Calculated properties

| formula | space group | case | method | remark | VBM depth below vacuum [eV] |
|---|---|---|---|---|---|
| monoclinic WMoTe4 | Cm | sheet, 1 layer | LDA | - | 5.06 |
| MoSeTe | P63mc | sheet, 2 layers | HSE06@PBE | doubtful | 4.32 |